alpha-cristobalite SiO2 (101) surface carrying 4.9 × 10¹⁴ single silanols/cm², gain peak (mostly the Si-O stretch of O bonded to Al and Si) in the infrared difference spectrum (after less before, reacting groups only, field normal to the surface, 20 cm-1 line width) of the step O-SiMe3* + AlCl3 → O-AlCl2* + SiMe3Cl (earlier: SiMe3(NMe2) binds at O-H and loses NMe2 as HNMe2), 1.6 nm² cell by r2SCAN+rVV10 (remark: not checked against measurements; the product may have lower forms) → infrared intensity gained (per cell, as that of one line of the same height) 220 km/mol
a-Si3N4 (4.3 F nm⁻², 4.3 NH nm⁻²), etch step (*N)2SiF2 + ClF3(g) → (*N)SiF3 + *N(ClF2) (ClF3 breaking the Si-N back bond; once the site has reacted with 1 HF), at the Si that starts bonded to F at 1.58, F at 1.58, N at 1.72 and N at 1.74 Å, whose 1.72 Å bond breaks, 1.16 nm² cell by HSE06-D3(BJ)//r2SCAN+rVV10 (remark: not checked against measurements; one patch of a glass that a learned potential made; one site of one small amorphous model; the surface is metastable, as it has a lower form) → adsorption energy before reaction (negative if bound) -0.41 eV, reaction energy (from the separated reactants to the product, at the best site found) -2.33 eV
transfer of one oxygen atom from HCOOH* to the surface, leaving CHOH*, on Ir(211) initially covered with 1.6 EtCp groups/nm², 1.82 nm² cell by r2SCAN+rVV10//rev-vdW-DF2 (remark: the same calculation in rev-vdW-DF2 missed its lab check on clean surfaces' barriers; the clean surface's cell may differ in width) → energy of the transition state less that on the clean surface, both relative to the gas 0.05 eV
melt-quenched amorphous InGaZnO4 (quench rate 270 K/ps), H atom (neighbours Ga at 1.62 Å (which has 3 O), Zn at 2.09 Å (3 O), In at 2.30 Å (5 O); nearest O at 2.63 and 2.71 Å) at an O vacancy holding one H (charge 0; as H on metal; the missing O was bonded to 2 In, 1 Ga and 1 Zn; nearest metals Ga at 1.8 Å, Zn at 2.0 Å, In at 2.3 Å, In at 3.6 Å and In at 3.7 Å) by r2SCAN (remark: not checked against measurements; a learned potential made the glass; this form is never the stable one in HSE06) → isotropic ¹H hyperfine coupling 4.1 MHz, principal ¹H hyperfine value (smallest in size) 3.2 MHz, principal ¹H hyperfine value (middle in size) 3.5 MHz, principal ¹H hyperfine value (largest in size) 5.5 MHz
amorphous multicomponent oxide with In, Ga and Zn cations in a mole ratio of 1:3:6, O atom (bonded to 3 Zn; 3.79 Å from the defect) at interstitial H (charge +1; as a hydroxyl; nearest metals Zn at 2.2 Å, Zn at 2.4 Å, Ga at 2.4 Å, In at 2.7 Å and Zn at 2.8 Å) by r2SCAN (remark: not checked against measurements; a learned potential made the glass; without the cell's charged background, about 0.2 eV higher per unit of positive charge; with the core hole its sign may differ) → initial-state O 1s binding-energy shift (relative to its element's mean in the defect-free film) -0.52 eV, initial-state O 1s binding-energy shift (relative to the same atom without the defect) 0.32 eV
non-crystalline Ga2O3, hydroxyl's O at interstitial H (charge +1) by LAK with a full core hole on r2SCAN geometries (remark: such values missed their lab check; a learned potential made the glass; some sites include a lasting rearrangement of the glass) → shift of the onset of the O K-edge absorption (relative to the same atom without the defect, mean over 31 sites) 1.74 eV, shift of the onset of the O K-edge absorption (relative to the same atom without the defect, lowest of 31 sites) 0.82 eV, shift of the onset of the O K-edge absorption (relative to the same atom without the defect, highest of 31 sites) 2.92 eV, scatter (1σ) of the shift of the onset of the O K-edge absorption (over 31 sites) 0.54 eV, shift of the onset of the O K-edge absorption (relative to the same atom without the defect, mean over the 26 sites where it's bonded to 2 Ga) 1.77 eV, shift of the onset of the O K-edge absorption (relative to the same atom without the defect, mean over the 5 sites where it's bonded to 3 Ga) 1.58 eV
Ge(100)-p(2×2) (clean, buckled dimers), Al atom (in C4H10Al; bonded to 2 C, and to Ge of the surface) of reacted AlEt3 (split into C4H10Al (on Ge) and C2H5 (on Ge)), coverage 0.78 per nm² by r2SCAN on r2SCAN+rVV10 geometries (remark: other products may be lower) → Bader charge of Al (ground state) 2.08 e, Bader charge of Al (with the core hole, counting its charge) 1.47 e, adsorbate's gain of Bader electrons with the core hole (which overstates the charge transfer) 1.03
initially adsorbate-free monoclinic WO3(001) after uptake of 1.8 HF per nm², 1.08 nm² cell by r2SCAN+rVV10 (remark: from a provisional projection) → mean F-W ICOHP (added F bonded to 1 W) -6.33 eV, mean F-W bond order ICOBI (added F bonded to 1 W) 0.72
glassy Hf2Si2O5N2, reaction Si-O + HBr → Si-Br + H-O of one molecule with one Si-O bond, mean over 3 typical bonds by rev-vdW-DF2 on r2SCAN+rVV10 geometries (remark: the same calculation in r2SCAN+rVV10 missed its lab check on reaction energies; a learned potential made the glass; the search is unsure in glasses with a metal; many such bonds gave no path; at some sites the attacked bond doesn't fully break) → reaction energy (from the free gas and the empty glass, negative if favourable) 1.03 eV
outward migration of nitrogen at Rh(100), the most weakly bound atom of an adsorbed layer of 5.2 N atoms/nm² (3 per cell), with the others left on the surface, from its most stable site up to 2.15 Å deep to that on the surface by BEEF-vdW on rescaled rev-vdW-DF2 geometries (remark: not checked against measurements) → overall barrier (without zero-point energy) 0.14 eV
gas-phase ligand exchange Sc(N(CH3)2)3 + Zn(C2H5)2 → Sc(N(CH3)2)2(C2H5) + Zn(N(CH3)2)(C2H5) by collision-limit rate theory on ωB97M-V//ωB97X-D3(BJ) (remark: not checked against measurements; no saddle was found, and the real rate may be far lower) → log10 of an upper bound on the rate constant in cm³ molecule⁻¹ s⁻¹ (100 °C, high-pressure limit) -19.0, log10 of an upper bound on the rate constant in cm³ molecule⁻¹ s⁻¹ (200 °C, high-pressure limit) -16.7, log10 of an upper bound on the rate constant in cm³ molecule⁻¹ s⁻¹ (300 °C, high-pressure limit) -15.2, log10 of an upper bound on the rate constant in cm³ molecule⁻¹ s⁻¹ (400 °C, high-pressure limit) -14.2
the reaction SiI3CH3* → SiI2CH3* + I* on Si-terminated Mo5Si3(110) by RPBE//rev-vdW-DF2 (remark: DFT didn't follow the whole path) → energy of the transition state relative to the gas-phase reactant 0.62 eV
Si(100)-p(2×2) + 10.2 S/nm², adsorbed on the bare buckled-dimer surface, reaction S(g) → S(surface), 1.18 nm² cell by HSE06//r2SCAN+rVV10 (remark: r2SCAN+rVV10 missed its lab check on metals; a rebuilt layer, which a real surface needn't reach) → mean reaction energy (from zero up to this coverage) -4.45 eV
HfZrO4 (hafnium zirconate) (space group Pc), F–Sc complex (F_{O}–Sc_{Hf}), polar orthorhombic phase, Hf and Zr in alternate (001) planes, charge -1, spin 1/2, on the O site with 2 Hf and 1 Zr at a mean 2.11 Å, about C1 symmetry, nucleus: Hf with 7 O at 2.06 to 2.32 Å, 3.26 Å from the atom with the most spin by HSE06 → net spin on the atom (in its Voronoi cell) 0.080 electrons, net p spin on the atom (in its PAW sphere) 0.001 electrons, net d spin on the atom (in its PAW sphere) 0.068 electrons
atomic O overlayer on the mixed Co–Si-terminated (100) facet of CoSi, 10.3 O atoms/nm² by rev-vdW-DF2 (remark: this method missed its lab check on pure metals; the clean slab may be magnetic; metastable, as a structure with a displaced host atom lies lower) → mean adsorption energy per O atom (O taken from gaseous H2O minus H2, negative if exothermic) -0.23 eV
KTaO3 (potassium tantalum oxide) (space group Pm-3m), cubic perovskite structure, in shear on (001) along [110], other stresses relaxed by r2SCAN (remark: past the first instability in r2SCAN) → strain energy (at 28% shear strain) 349.3 meV/atom, strain energy (at 31.5% shear strain) 444.4 meV/atom, strain energy (at 35% shear strain) 549.3 meV/atom, strain energy (at 38.5% shear strain) 660.5 meV/atom, strain energy (at 42% shear strain) 774.7 meV/atom, strain energy (at 45.5% shear strain) 888.0 meV/atom
slab model of the orthorhombic Pca21 ZrO2 (010) surface (free-standing, 6 cation layers), polar axis c, 2×1 cell, bare, doped with 2 Gd for Zr and 1 O vacancy per 54 Å² cell, dopants in the second cation layer by r2SCAN on r2SCAN+rVV10 geometries (remark: not checked against measurements; the doped film is only metastable) → solution energy (taking up bixbyite Gd2O3 and giving off monoclinic ZrO2) 0.005 eV per Gd, change on doping in the vacuum-level step (face near the dopants minus far face) 0.29 eV
reaction Ti(CH3)Cl3* → TiCl3* + CH3* on Al-terminated γ-TiAl(110) precovered with 3.7 CH3CH(CH2)CH3 per nm², 1.37 nm² cell by rev-vdW-DF2 (remark: this method missed its lab check on clean surfaces' barriers; the saddle has no imaginary mode on a rigid slab; the layer rearranges into a higher form than its reference, and a lower one may exist; may include a further rebuilding of the surface; any barrier to entering the layer is left out) → energy of the transition state relative to the gas-phase reactant 0.24 eV
α-niobium(IV) oxide, substitutional C on the O site, on the 16f site with 3 Nb neighbours at a mean 2.04 Å by DD-RSH-CAM → distance from the C atom to its nearest neighbour, Nb (charge 0) 1.93 Å, displacement of the C atom from the lattice site (charge 0) 0.17 Å, distance from the C atom to its nearest neighbour, Nb (charge -1) 1.95 Å, displacement of the C atom from the lattice site (charge -1) 0.15 Å, distance from the C atom to its nearest neighbour, Nb (charge -2) 1.91 Å, displacement of the C atom from the lattice site (charge -2) 0.23 Å
Rh in place of one Si atom 4.1 Å below the Si-terminated NbSi2(10-12) surface by BEEF-vdW on rescaled rev-vdW-DF2 geometries (remark: the same calculation in rev-vdW-DF2 missed its lab check on pure metals) → substitution energy (Rh taken from solid Rh, Si returned to solid Si) 1.39 eV
amorphous multicomponent oxide with In, Ga and Zn cations in a mole ratio of 2:1:2, O atom (neighbours Ga at 1.84 Å (which has 4 O), Zn at 2.01 Å (4 O), Zn at 2.07 Å (4 O), In at 2.21 Å (6 O)), defect-free, quenched sample 6 by r2SCAN ΔSCF (remark: not checked against measurements; a learned potential made the glass) → core-level O 1s binding-energy shift (relative to its element's mean in the defect-free film) 0.54 eV
the aqueous cleavage of the Si-C bond of SiF3-CH2SiH3 (a cluster model of SiC or SiCO) by water (helped by NH3), 3 further explicit waters, etchant at 1 mol/L, associative path by ωB97M-V/SMD//B3LYP-D4 (remark: this method missed its lab check) → electronic energy of the reactant complex relative to the separated reactants -25.2 kJ/mol, electronic energy of the first transition state relative to the separated reactants (Si-O forms and H transfer) -23.4 kJ/mol, electronic energy of the intermediate relative to the separated reactants (adduct) -92.8 kJ/mol, electronic energy of the second transition state relative to the separated reactants (Si-O forms, Si-C breaks and H transfer) 55.0 kJ/mol, electronic energy of the product complex relative to the separated reactants -181.8 kJ/mol
a bilayer of BiTeBr (Te-Bi-Br from the bottom) in AbC AcB stacking, sites lettered from the bottom, anions in capitals by r2SCAN+rVV10 → interlayer spacing between the facing atomic planes 3.189 Å, interlayer shear mode of rigid layers 11.3 cm-1, interlayer breathing mode of rigid layers 21.8 cm-1
monoclinic hafnium dioxide, Ca–F complex (Ca_{Hf}–F_{i}), net spin 1 μB at charge -2 and 0 μB at charge -3, in a metastable form at charge -3 by DD-r2SCAN (remark: one charge is never the lowest (negative U)) → transition level above valence band (-2/-3) 2.80 eV, transition level below conduction band (-2/-3) 3.78 eV